Computed values

According to HSE, GaSCl [Pnnm] has a calculated minimum direct energy gap of 4.13 eV. At the GGA-PBEsol level, CsBaOs4P4 [P4/mmm] shows an isochoric thermal pressure coefficient γV at 300 K calculated with PBEsol of 1.98 MPa/K and an abs((∂p/∂T)_V) (PBEsol, 300 K) of 1.98 MPa/K. According to r²SCAN, TlYS2 [R-3m] has an E_form of -1.7 eV atom⁻¹. According to r2SCAN+U+rVV10, InCrO3 [R3c] has a DOS effective mass of electrons mde of 0.25 m_e, a minimum energy separation to the next conduction band for states near the CBM of 0.46 eV, an electron effective mass in the lightest direction of 0.38 m_e, a largest principal value of the conduction-band effective mass tensor of 0.42 m_e, an energy separation to the next conduction band at the CBM of 0.57 eV and a hole density-of-states effective mass of 5.50 m_e. According to HSE, Rb2C3O3 [P-62m] has a calculated bandgap energy of 4.0 eV. At the GGA-PBE level, NiAs-type TiTe shows an E_form of -0.6 eV atom⁻¹. At the HSE level, AgLuSe2 [P3m1] shows a calculated minimum direct energy gap of 2.52 eV. At the r2SCAN+rVV10 level, Pt2H [R3m] shows a crystal density of 18.82 g cm⁻³, an E_hull (compound itself excluded from the hull) of 98 meV/atom, an atomisation energy per atom of 4.76 eV atom⁻¹ and a total density of states (TDOS) at EF of 0.51 per eV per atom. At the r2SCAN+D4 level, Mo2BTeSe4 [P3m1] shows a volume of 21 Å^3/atom. According to r²SCAN, Ta2CrB2 [P4/mbm] has a net magnetization of 0.0 μB per atom. At the HSE level, CsSnF3 [Pm-3m] shows a calculated bandgap energy of 2.3 eV. According to r2SCAN+rVV10, alpha-Sb2O3 has an E_form of -1.4 eV atom⁻¹. Experimentally, it has a formation enthalpy of -708.8 kJ/mol (cubic, 298 K). According to r²SCAN, TaTc6Ga [P-6m2] has a volume of 15 Å^3/atom. At the r2SCAN, of the electrons alone, at long wavelengths level, TlPbPS4 [Pnma] shows a double refraction of 0.055 and a refractive index n of 2.586. According to r²SCAN, Rb3TbF6 [I4/m] (remark: without LO-TO splitting) has an ω_max(Γ) of 481 1/cm. According to r2SCAN+rVV10, Cu2ZnI4 [I-42m] has a crystal density of 5.48 g cm⁻³, an E_hull (compound itself excluded from the hull) of 12 meV/atom and an atomisation energy per atom of 2.64 eV atom⁻¹.